Simulation summary

PBE gives a neutral monovacancy (site 1 of 2) in germanium-III (24-atom cell, from the pure elements) an E_f of 1.88 eV.
rSCAN predicts that GaAl2PAs2 in I-4m2 has a theoretical energy gap of 1.72 eV.
PBE predicts that the (11-20) face of ordered Ta0.5Nb0.5N in P-6m2 (7.3 Å film) (remark: doubtful: it includes the strain energy of another functional's geometry) has a surface energy of 2.97 J m-2.
LDA gives the (001) face of fcc aluminum (10.1 Å film) a N(E) within ~0.2 eV of E_F of 0.485 states/eV per atom.